Computed values

Crystal, Symmetry, System, Functional, Calculated VBM–CBM gap [eV]
RhCo, "R-3m, rhombohedral", under 8 GPa pressure, PBE+rVV10L, 0.0
Zn3Cd4SeTe6, "Cm, monoclinic", -, HSE06@PBE, 1.6
AuGaGeSe4, "I-4, tetragonal", +6.75% [001]/[100] shear strain, HSE06@PBE, 1.1
Na2TiO3, "C2/c, monoclinic", +0.5% [001] uniaxial strain, r²SCAN0, 6.1